r²SCAN+rVV10 gives a Br atom (in Br2Sn; bonded to Sn, and to 3 Cu of the surface; one of 2 alike) of reacted SnBr4 (split into Br2Sn (on Cu) and 2 × Br (on Cu)) on bare Cu(111) (coverage 1.14 per nm²) (remark: other products may be lower) a Br-Sn bond distance of 2.91 Å, a minimum Br–Cu bond distance to the substrate of 2.62 Å, a longest adsorbate–surface Br–Cu bond of 2.67 Å and a height along the surface normal, measured from the adsorbate-free slab's topmost heavy atom of 2.2 Å.